DFT results

Compound & Space group & Case & Theory & Remark & ⁹¹Zr Fermi contact term A_iso [MHz] \\
\hline
m-O2Zr & - & Co-for-Zr substitution, charge 0, spin 5/2, about C1 symmetry, nucleus: Zr with 7 O at 2.05 to 2.26 Å, 3.8 Å from the atom with the most spin & hybrid DFT (HSE06) & hardly checked against measurements for such a metal; the isotropic part is numerically unsure by about 3 MHz; the isotropic part lacks core polarization & -3.88 \\
HfZrO4 & Pc & Ga on Hf's site next to Si on Hf's site, polar orthorhombic phase, Hf and Zr in alternate (001) planes, charge 0, spin 1/2, about C1 symmetry, nucleus: Zr with 7 O at 2.01 to 2.39 Å, 2.39 Å from the atom with the most spin & DD-PBE0 on HSE06 geometries & a lower, rearranged state exists; the isotropic part is numerically unsure by about 3 MHz; the isotropic part lacks core polarization & 3.16 \\